{"formula": "Wulff-shaped particle of α-PbO2-type (Pbcn) TiO2", "case": "bare, from bulk and surface energies alone", "xc": "LDA on r2SCAN+rVV10 geometries", "remark": "the same calculation in r2SCAN+rVV10 missed its lab check; probably wrong, as the bulk phases come out in the wrong order", "equivalent sphere diameter above which it is more stable than the rutile (P42/mnm) phase (at that phase's density) [nm]": 16}